{"compound": "rhombohedral SrIrBe2 (0001)", "space_group": "R-3m", "system": "alt. termination", "method": "DFT-r2SCAN", "surface energy [J/m²]": 1.00}
{"compound": "A15 Nb3Rh (110)", "method": "r2SCAN+rVV10", "surface energy [J/m²]": 3.16}
{"compound": "hexagonal LaPtPb (20-21)", "space_group": "P-62m", "method": "r2SCAN+rVV10", "surface energy [J/m²]": 1.11}
{"compound": "tetragonal VRuSb (001)", "space_group": "I4mm", "method": "r2SCAN+rVV10", "surface energy [J/m²]": 0.17}
{"compound": "cubic LiCu (110)", "space_group": "Pm-3m", "method": "r2SCAN+rVV10", "surface energy [J/m²]": 0.89}
{"compound": "orthorhombic GaAlTeSe (010)", "space_group": "Fmmm", "method": "r2SCAN+D4", "surface energy [J/m²]": 0.20}
{"compound": "FeB-type thorium monosilicide (001)", "method": "DFT-PBE", "surface energy [J/m²]": 1.12}
{"compound": "D022-TiGa3 (112)", "space_group": "I4/mmm", "method": "r2SCAN+rVV10", "surface energy [J/m²]": 1.57}